Simulation summary

Task: estimate the HSE06 result for Cd4MgPbSe4Te2 in Pmm2 (at 3 GPa).
Answer: mean atomic volume 30.4 Å³/atom

Task: estimate the PET-OMat-S (machine-learned potential) result for In4NP2As in C2.
Answer: compression modulus 64 GPa

Q: What does r²SCAN give for Zn2AlNS2 in Cmc21?
A: The effective mass of electrons is 0.23 m0.

Q: What does AM05 give for Au6InSn in Cmmm (+1.5% shear strain between [100] and [010])?
A: The DOS within ~0.2 eV of EF is 0.371 states/eV per atom.

Task: estimate the PET-OMat-S (machine-learned potential) result for W2TiS6 in P-6m2 (remark: doubtful: it includes the strain energy of another functional's geometry).
Answer: formation enthalpy -0.92 eV atom⁻¹

Q: What does PBEsol give for CuBiO2 in P21/m ((001)-plane biaxial strain: -0.75%)?
A: The E_strained − E_unstrained is 0.632 meV/atom and the average in-plane stress (σxx + σyy)/2 (tensile > 0) is -0.697 GPa.

Task: estimate the HSE06 result for Ni4AgSe8 in F-43m (uniaxial [111] strain of +0.8%).
Answer: DOS within ~0.4 eV of EF 0.414 states/eV per atom, E_strained − E_unstrained 0.304 meV/atom and uniaxial tensile stress (negative in compression) 0.605 GPa

Task: estimate the LDA result for TaMnNi5Rh in Pmmm (uniaxial [010] strain of -1.6%).
Answer: DOS within ~0.2 eV of EF 0.823 states/eV per atom, spin polarisation near the Fermi level 12.86 % and maximum spin magnetic moment on a single atom 3.180 μ_B

Task: estimate the r²SCAN result for LaLuCu2O5 in Cm (+1.2% uniaxial strain along [010]).
Answer: lattice constant a 12.66 Å, b 3.997 Å, c-axis lattice parameter 4.957 Å, crystallographic density Dx 7.421 g/cm³, nearest-neighbor distance averaged over all atoms 1.996 Å and minimum first-shell coordination distance d_min of Lu 2.212 Å

Task: estimate the HSE06 result for NiAgCuAl in Pmmm ((001)-plane biaxial strain: +3%).
Answer: DOS within ~0.2 eV of EF 0.297 states/eV per atom and mean carrier speed at the Fermi energy 8.760 10⁵ m/s

Task: estimate the SevenNet-l3i5 (machine-learned potential) result for ordered PbS0.6Se0.2Te0.2 in R3m.
Answer: c44 34.46 GPa, Voigt-Reuss-Hill Poisson ratio ν_VRH 0.293, polycrystalline longitudinal sound velocity 3.200 km/s, transverse elastic wave velocity in the polycrystal 1.732 km/s and elastic-constant Debye temperature TD 186.8 K

Q: What does PET-OMat-S (machine-learned potential) give for Mo4GeC2P in P-6m2?
A: The formation enthalpy is -0.19 eV atom⁻¹.

Q: What does PBEsol give for Cd3Be2Se4Te in Imm2?
A: The effective mass of electrons is 0.12 m0.

Task: estimate the PBEsol+DMFT result for Fe5Mn3 in I4/mmm.
Answer: long-time d-shell moment in the paramagnet (maximum over sites) 2.946 μ_B and maximum short-time (τ = 0) d-shell moment 3.287 μ_B

Q: What does HSE06 give for Li2HgSiS2Se2 in Fmm2?
A: The effective mass of electrons is 0.22 m0.

Task: estimate the PBEsol+D3(BJ) result for C8H6N2O2Se4 in P-1 (remark: doubtful: it includes the strain energy of another functional's geometry).
Answer: formation enthalpy -0.07 eV atom⁻¹

Task: estimate the SevenNet-0 (machine-learned potential) result for ordered Hg0.75Zn0.25S0.5Te0.5 in P3m1.
Answer: formation enthalpy -0.24 eV atom⁻¹

Q: What does v2-sregTM give for Sc2Fe3Ir in R-3m (up-up-down magnetic order)?
A: The DOS within ~0.2 eV of EF is 0.794 states/eV per atom, the spin polarisation near the Fermi level is -23.51 % and the maximum spin magnetic moment on a single atom is 1.851 μ_B.

Task: estimate the r²SCAN result for PbTi2SnO6 in Fm-3m (at 2 GPa).
Answer: mean atomic volume 12.0 Å³/atom

Q: What does SevenNet-0 (machine-learned potential) give for zinc-blende BeS in F-43m (-1.5% biaxial strain in the (111) plane)?
A: The mean atomic volume is 14.2 Å³/atom.

Task: estimate the r²SCAN+rVV10 result for Cs2CoSeSF in Cm.
Answer: mean atomic volume 22.8 Å³/atom

Task: estimate the BEEF-vdW result for Cd4Zn3S2Se5 in R3m.
Answer: calculated Eg 0.00 eV

Q: What does PBEsol give for scheelite-type KTcO4 in I41/a (+1.6% biaxial strain in the (001) plane)?
A: The effective mass of electrons is 2.61 m0.

Task: estimate the r²SCAN result for La4Ni3PtO10 in P-1 ((001)-plane biaxial strain: -1%).
Answer: mean atomic volume 12.9 Å³/atom